First-principles data

crystal  method  result
complex of Mo-site vanadium and a neighboring hydrogen adatom in freestanding single-layer 2H-MoS2  rev-vdW-DF2  most stable charge state for EF at midgap 0.00 e
bismuth adatom on a free-standing trigonal-prismatic (2H) WS2 monolayer  r²SCAN+rVV10  most stable charge state for EF at midgap 0.00 e
bismuth adatom on a free-standing trigonal-prismatic (2H) MoTe2 monolayer  DFT-HSE06  most stable charge state for EF at midgap 0.00 e; highest accessible stable charge state q 1 e; q_min (stable charge states) 0.00 e
4% biaxially tensile-strained free-standing ML 2H-WSe2 containing one Cl_Se defect  dielectric-dependent range-separated hybrid r²SCAN  most stable charge state for EF at midgap 1 e; highest accessible stable charge state q 1 e; q_min (stable charge states) 0.00 e
C on S's site in free-standing monolayer GaS  DFT-HSE06  most stable charge state for EF at midgap 0.00 e; highest accessible stable charge state q 1 e; q_min (stable charge states) -1 e
C on As's site in free-standing monolayer arsenene (buckled honeycomb)  dielectric-dependent range-separated hybrid r²SCAN  most stable charge state for EF at midgap 0.00 e; highest accessible stable charge state q 1 e; q_min (stable charge states) -1 e
W atom occupying the N lattice site of a freestanding h-BN single layer  DFT-HSE06  most stable charge state for EF at midgap 0.00 e; highest accessible stable charge state q 1 e; q_min (stable charge states) -1 e
(O2)_Se defect in isolated 1L 1T-PtSe2  DFT-HSE06  most stable charge state for EF at midgap 0.00 e; single stable charge state 0.00 e
bismuth adatom on a free-standing trigonal-prismatic (2H) MoSe2 monolayer  dielectric-dependent range-separated hybrid r²SCAN  most stable charge state for EF at midgap 0.00 e; highest accessible stable charge state q 1 e; q_min (stable charge states) 0.00 e
Se-substitutional N in freestanding ML InSe  rev-vdW-DF2  most stable charge state for EF at midgap 0.00 e